DFT results

When TiRu2Te in Fm-3m is calculated with r²SCAN, the formation energy is -0.15 eV per atom.

When HgInO2 in R-3m is calculated with r²SCAN, the density is 9.07 g/cm³, the energy above competing phases is 150 meV/atom, the cohesive energy is 3.23 eV/atom and the states at Fermi level is 0.40 per eV per atom.

When AgScSe2 in R3m is calculated with r²SCAN, the formation energy is -1.27 eV per atom.

When Li4Si2H in C2/m is calculated with r²SCAN, the resistivity at 300 K of a square wire 8 nm wide in r2SCAN is 37.5 μΩ cm and the product of density and phonon-limited resistivity at 300 K is 27.6 μΩ cm g/cm³.